When tetragonal Sr₂AuO₄ in I4/mmm is calculated with DFT-PBEsol, the lowest optical phonon frequency at Γ (imaginary shown as negative) is 71.05 cm^-1.